Simulation summary

With r2SCAN on r2SCAN+rVV10 geometries, we obtain for reacted ZnEt2 (split into C2H5Zn (on W) and C2H5 (on W)) on adsorbate-free W (110) facet (adsorbate coverage of 0.88 per nm²) (remark: other products may be lower) a work function with the adsorbate of 4.39 eV.
With r2SCAN on r2SCAN+rVV10 geometries, we obtain for the adsorbed product of the step RuCp2 → C10H9Ru* + H* (RuCp2 dissociates at a C-H bond of a ring) on Ir(111), with a quarter layer of O in fcc hollows (2×2) (coverage 0.98 per nm²) (remark: the product may have lower forms) a work function with the adsorbate of 4.11 eV.
Calculations on intact adsorbed O3 on Ru(0001), with a full layer of H in fcc hollows (coverage 0.99 per nm²) with r2SCAN on r2SCAN+rVV10 geometries (remark: at best metastable, as a reacted form is lower; a bond of the surface opens) yield a work function with the adsorbate of 5.47 eV.
Calculations on intact adsorbed NMe3 on bare RuAl(110) (coverage 1.00 per nm²) with r2SCAN on r2SCAN+rVV10 geometries yield a work function with the adsorbate of 3.76 eV.
With r2SCAN on r2SCAN+rVV10 geometries, we obtain for reacted N2O (split into N2 (on Co) and O (on Si)) on bare CoSi2(111), ending in a Si-Co-Si trilayer (coverage 0.91 per nm²) (remark: other products may be lower) a work function with the adsorbate of 5.23 eV.
With r2SCAN on r2SCAN+rVV10 geometries, we obtain for reacted MoCl5 (split into Cl4Mo (on Mo and O) and Cl (on Mo)) on Mo(110) slab with a p(2×1) array of O adatoms in threefold-coordinated hollows (½ monolayer) (adsorbate coverage of 0.89 per nm²) (remark: other products may be lower) a work function with the adsorbate of 5.85 eV.
Calculations on the adsorbed product of the step MoOCl4 → MoOCl3* + Cl* on adsorbate-free Cu (111) facet (adsorbate coverage of 1.14 per nm²) with r2SCAN on r2SCAN+rVV10 geometries (remark: may be in another magnetic state; the product may have lower forms) yield a work function with the adsorbate of 5.39 eV.
Calculations on reacted atomic H (turned into H2 (with H from the slab, with no bond to the surface)) on TiN(111) with a complete O monolayer at the would-be N positions and 1/3 ML of H bound to O (adsorbate coverage of 1.08 per nm²) with r2SCAN on r2SCAN+rVV10 geometries (remark: an idealized termination; other products may be lower) yield a work function with the adsorbate of 4.07 eV.